Simulation summary

According to r2SCAN, a (110)-oriented surface of FeB-type HfSi has a specific surface energy of 1.89 J/m2.

According to r²SCAN+rVV10, a (010)-oriented surface of Ta3NbB in Cmcm has a specific surface energy of 2.98 J/m2.

According to r2SCAN, a (331)-oriented surface of fcc Ca in Fm-3m has a specific surface energy of 0.57 J/m2.

According to r²SCAN+U, a (121)-oriented surface of ScCrO3 in Pnma has a specific surface energy of 1.66 J/m2.

According to r²SCAN+rVV10, a (001)-oriented surface of Ag2HgSiSe2S2 in C2 has a specific surface energy of 0.43 J/m2.

At the r2SCAN level, a (110)-oriented surface of α-Y2TiO5 shows a specific surface energy of 1.07 J/m2.

According to r²SCAN+rVV10, a (101)-oriented surface of LaSbTe in Pnma has a specific surface energy of 0.81 J/m2.

According to r2SCAN, a (210)-oriented surface of luzonite-type In0.25Ga0.75N (remark: may be polar) has a specific surface energy of 2.26 J/m2.

At the r2SCAN level, a (210)-oriented surface of Ag2CdSiS4 in Pna21 shows a specific surface energy of 0.29 J/m2.

At the r²SCAN+rVV10 level, a (110)-oriented surface of Ta2O2(Se2O5)(SeO3)2 in Pc (remark: may be polar) shows a specific surface energy of 0.69 J/m2.

According to r²SCAN+rVV10, a (110)-oriented surface of La2MgSb4 in P-4m2 has a specific surface energy of 0.80 J/m2.

According to r2SCAN, a (0001)-oriented surface of ScAl2B6 in P6/mmm has a specific surface energy of 1.68 J/m2.

At the r2SCAN level, a (10-14)-oriented surface of Na5Ca2 in R-3m shows a specific surface energy of 0.31 J/m2.

According to r2SCAN, a (411)-oriented surface of Ir3Ge7-type Mo3Sb7 has a specific surface energy of 0.95 J/m2.

According to LDA, a (10-10)-oriented surface of Co2Ga3 in P-3m1 (NM calculation) has a specific surface energy of 1.81 J/m2.

According to r2SCAN, the (10-2) surface of LaNb3O9 in P21/m has a specific surface energy of 0.58 J/m2.

At the r²SCAN+rVV10 level, a (012)-oriented surface of Li2Pd3Au7 in Fmmm shows a specific surface energy of 1.37 J/m2.

According to r2SCAN, the (201) surface of Nb3Ga2 in P4/mbm has a specific surface energy of 2.33 J/m2.

According to r2SCAN, a (021)-oriented surface of ZrSi2 in Cmcm has a specific surface energy of 1.44 J/m2.

According to r²SCAN+rVV10, a (001)-oriented surface of Pt4Au5 in I4/mmm has a specific surface energy of 1.35 J/m2.

At the r2SCAN level, the (010) surface of Mn6FeCo5 in Immm shows a specific surface energy of 2.33 J/m2.

According to r2SCAN, a (10-11)-oriented surface of Ta2C in P-31m has a specific surface energy of 3.18 J/m2.

According to r2SCAN, a (210)-oriented surface of MoCoB2 in Pnma has a specific surface energy of 2.48 J/m2.

At the r2SCAN level, a (011)-oriented surface of LiPbInO4 in Imma shows a specific surface energy of 1.10 J/m2.

According to r2SCAN, a (110)-oriented surface of ZnBe3Se4 in I-42m has a specific surface energy of 0.52 J/m2.

At the r2SCAN level, the (103) surface of Zn2TeS in I-42d shows a specific surface energy of 0.51 J/m2.

At the r2SCAN level, a (10-14)-oriented surface of Sr2SbCl in R-3m shows a specific surface energy of 0.35 J/m2.

At the r2SCAN level, a (11-20)-oriented surface of Sc3CuGa2 in P-3m1 shows a specific surface energy of 1.34 J/m2.

At the r2SCAN level, the (211) surface of Cr3Si in Pm-3n shows a specific surface energy of 2.31 J/m2.

According to r2SCAN, a (001)-oriented surface of Hf3GeO8 in I-42m has a specific surface energy of 1.38 J/m2.

According to r²SCAN+rVV10, the (111) surface of Ba6Bi3O in Cmc21 has a specific surface energy of 0.43 J/m2.

According to r2SCAN, a (101)-oriented surface of LaPd2O4 in I41/a has a specific surface energy of 1.35 J/m2.